Computed values

We ran r2SCAN on Fe3Al (Immm) and found that its CIELAB lightness is 79, its redness (a*) is -1, its CIELAB yellow-blue coordinate b* is 5 and its CIE 1976 a,b chroma is 5. When BaLaPd4Sn2 (P-6m2) is calculated with r2SCAN, the mean Bader atomic volume of barium is 28.6 Å³, the mean Bader atomic volume of lanthanum is 22.4 Å³, the mean Bader atomic volume of palladium is 23.0 Å³ and the mean Bader atomic volume of tin is 25.5 Å³. We ran r2SCAN on Hf(SeO3)2 (P21/c) and found that its C44 is 50.7 GPa, its C55 is 30.3 GPa, its C66 is 31.1 GPa, its C15 is 27.2 GPa, its C25 is 30.8 GPa and its C35 is 13.7 GPa. We ran r2SCAN on MgVPt6 (P4/mmm) (remark: metallic, and in good metals electrons carry most of the heat) and found that its Pugh's ratio B/G is 2.23, its longitudinal sound velocity is 4.61 km s⁻¹, its transverse speed of sound is 2.44 km s⁻¹, its mean sound velocity v_m is 2.73 km s⁻¹, its Debye temperature is 330 K and its glass limit of κ_lat is 0.87 W m⁻¹ K⁻¹. We ran r2SCAN on Mg3Pt4B3 (I-43d) and found that its formation enthalpy is -0.57 eV per atom. We ran r2SCAN on YPd5S (P4/mmm) and found that its absorption cross section per unit volume of a small sphere in water from 400 to 700 nm is 16 μm²/μm³ and its absorption cross section per unit volume of a small sphere in water from 700 to 1350 nm is 4.3 μm²/μm³. We ran r2SCAN on Zr2Rh3Cd (P-3m1) and found that its shortest Zr–Rh bond length is 2.72 Å and its shortest Rh–Cd bond length is 2.81 Å. When Y5Ni2As (I4/mcm) is calculated with r2SCAN, the plasma frequency is 1.95 eV, the rms electron group velocity at E_F is 2.07 ×10⁵ m/s, the ρ_0 × λ is 29.4 ×10⁻¹⁶ Ω m², the ħω_p,min is 1.78 eV, the largest principal value of ω_p is 2.03 eV and the resistivity–mean free path product along the best axis is 27.1 ×10⁻¹⁶ Ω m².